Formula, Case, Theory, Remark, Lower bound on the orders of magnitude by which uptake is faster on W(110) than on Si₃N₄ at 250 °C, "Upper bound of log_10(r_W(110)/r_Si₃N₄), r = uptake rate, at 250 °C"
bare W(110) versus amorphous Si3N4 with 4.3 NH2 and 4.3 NH per nm², "initial uptake of HfCl4 after the inhibitor HCOOH (100 Pa; a layer with a one-molecule gap in each cell wherever it stays), precursor at 10 Pa", transition-state theory on optB88-vdW//r²SCAN+rVV10 (no better than guessing on published processes), "r2SCAN+rVV10 missed its lab check on sticking probabilities; first steps on ideal surfaces, not a film's selectivity; one patch of a glass that a learned potential made; the limits are for a further step that takes 1 s or no time; the slab has a lower form; this approach missed its lab check on selectivity; uptake on Si3N4 is rough; uptake on W(110) is rough", -11.4, 4.9